Computed values

* C dangling bond (backed by three C, a C on a Si site of the top layer) with Al in place of the C near the interface of SiO2 on the polar faces of 4H-SiC (model 4), 1.1 Å into the 4H-SiC from interface 1, the Si face, (0001), of 4H-SiC against SiO2: HISS (remark: one site in one model; shallow levels aren't counted) energetically favored charge state across the whole 4H-SiC bandgap 0.00 e
* C DB (3 Si back-bonds) with N on the C site, Al2O3/4H-SiC(0001) near-interface, 1.0 Å into the 4H-SiC from interface 2, the C face, (000-1), of 4H-SiC against Al2O3: r²SCAN (remark: one site in one model; shallow levels aren't counted) energetically favored charge state across the whole 4H-SiC bandgap 0.00 e